Calculated properties

NbCoAl (space group Pnma), (100) surface, 12.1 Å film
functional: PBEsol
electronic DOS in a window of about ±0.2 eV centered on the Fermi energy: 0.903 states/eV per atom

NbMoSe3Te (space group Pmn21), sheet, 2 layers
functional: HSE06+D3(BJ)
electronic DOS in a window of about ±0.2 eV centered on the Fermi energy: 0.543 states/eV per atom

tetragonal Ag5Cu3 (space group I4mm, #107), (100) face, film thickness 7.9 Å
functional: HSE06
remark: doubtful
electronic DOS in a window of about ±0.2 eV centered on the Fermi energy: 0.288 states/eV per atom

tetragonal CaAg2GeSi (space group I4mm, #107), (100) face, film thickness 4.3 Å
functional: PBEsol
electronic DOS in a window of about ±0.2 eV centered on the Fermi energy: 0.572 states/eV per atom

tetragonal BaCuSe2 (space group P4/nmm, #129), (100) face, film thickness 9.1 Å
functional: rev-vdW-DF2
remark: doubtful
electronic DOS in a window of about ±0.2 eV centered on the Fermi energy: 0.481 states/eV per atom

rhombohedral YZrP2 (space group R-3m, #166)
functional: r2SCAN+D3(BJ)
electronic DOS in a window of about ±0.2 eV centered on the Fermi energy: 0.367 states/eV per atom
avg. Fermi velocity v_F: 6.610 10⁵ m/s

Ti3GaN (space group P4/mbm), (100) surface, 11.3 Å film
functional: r2SCAN
electronic DOS in a window of about ±0.2 eV centered on the Fermi energy: 0.910 states/eV per atom

tetragonal Ag2CuSnSe4 (space group I-42m, #121), (100) face, film thickness 11.4 Å
functional: r2SCAN
electronic DOS in a window of about ±0.2 eV centered on the Fermi energy: 0.429 states/eV per atom

Au5Ag4Al (space group P4/mmm)
functional: PBEsol
electronic DOS in a window of about ±0.2 eV centered on the Fermi energy: 0.267 states/eV per atom
modulus of rigidity (Hill average): 28.33 GPa
aggregate Young's modulus Y (VRH): 79.76 GPa
elastic stiffness coefficient c11: 174.3 GPa
elastic stiffness coefficient c12: 119.5 GPa
elastic stiffness coefficient c13: 136.6 GPa

tetragonal Ti5PtZn2 (space group I4/mmm, #139), (100) face, film thickness 3.8 Å
functional: HISS
electronic DOS in a window of about ±0.2 eV centered on the Fermi energy: 0.678 states/eV per atom

tetragonal MoNi2Al (space group P4/mmm, #123)
functional: PBEsol
electronic DOS in a window of about ±0.2 eV centered on the Fermi energy: 0.801 states/eV per atom
avg. Fermi velocity v_F: 3.855 10⁵ m/s

Mn5Ge, thin (100)-oriented layer, approximately 7 Å thick, with Cu on the outermost Mn sites
functional: HSE06
electronic DOS in a window of about ±0.2 eV centered on the Fermi energy: 0.381 states/eV per atom
spin polarisation of the electronic states near the Fermi level: -19.77 %
largest on-site spin moment: 4.278 μ_B